DFT results

CuBa$_{2}$N$_{2}$ (I4/mmm, No. 139) was studied in r2SCAN, where its density equals 5.66 g/cm³, its cohesive energy equals 3.98 eV/atom and its states at Fermi level equals 0.304 per eV per atom.
ordered Sc$_{0.25}$In$_{0.75}$N (P6$_{3}$mc, No. 186) was studied in r2SCAN, where its density equals 6.05 g/cm³, its energy above competing phases equals 80 meV/atom and its cohesive energy equals 4.34 eV/atom.